DFT results

According to r²SCAN, Al3BN2P2 (space group P-4m2) (uniaxial strain ε = +0.8% along [001]) has a mean transverse strain of -0.254 %. According to PET-OMAD-S (machine-learned potential), TiMo2B6 (space group R-3m) has a bulk modulus of 249 GPa.